Calculated properties

Within r2SCAN+rVV10, Tl$_{2}$AgSbCl$_{6}$ (P2$_{1}$/c) is found to have a ⟨q$_{Bader}$⟩(Tl) of 0.78 e, a ⟨q$_{Bader}$⟩(Ag) of 0.65 e, a ⟨q$_{Bader}$⟩(Sb) of 1.67 e and a ⟨q$_{Bader}$⟩(Cl) of -0.65 e.
Within r2SCAN meta-GGA, Pd$_{14}$AlSn intermetallic (P4/mmm) is found to have a ⟨q$_{Bader}$⟩(Pd) of -0.20 e, a ⟨q$_{Bader}$⟩(Al) of 1.78 e and a ⟨q$_{Bader}$⟩(Sn) of 0.96 e.
Within r2SCAN+rVV10, HgCd$_{2}$SeS$_{2}$ (Cmc2$_{1}$) is found to have a ⟨q$_{Bader}$⟩(Hg) of 0.52 e, a ⟨q$_{Bader}$⟩(Cd) of 0.91 e, a ⟨q$_{Bader}$⟩(Se) of -0.64 e and a ⟨q$_{Bader}$⟩(S) of -0.85 e.
Within r2SCAN meta-GGA, Hf$_{2}$Au$_{8}$Al intermetallic (Immm) is found to have a ⟨q$_{Bader}$⟩(Hf) of 1.96 e, a ⟨q$_{Bader}$⟩(Au) of -0.74 e and a ⟨q$_{Bader}$⟩(Al) of 1.98 e.